Compound	Symmetry	Theory	Result
Cm6IrCl11	C2/m	r2SCAN+rVV10	volume per atom 25.5 Å3/atom
In12RhLa4	Im-3m	r2SCAN meta-GGA	ħω_p (intraband, unscreened) 3.39 eV; lowest plasmon energy 12.00 eV; −ε′/ε″ (633 nm) 0.37; fraction of incident sunlight absorbed by an opaque specimen 35 %; T_lum (film thickness 10 nm) 19 %; avg. Im ε_inter for λ from 800 to 2500 nm 47